RPBE//rev-vdW-DF2 predicts that the reaction Ru(EtCp)(dmpd)* + O* → Ru(cyclo[C(CH2CH2)CHCHCHCH])(dmpd)* + OH* on Ru(10-11) (dmpd: 2,4-dimethylpentadienyl) has an E_act vs. separately adsorbed reactants of 1.43 eV.